{"compound": "HfAgZn", "system": "(11-20) film, about 9 Å thick, with In for the outermost Ag", "method": "PBEsol", "electron work function [eV]": 4.39}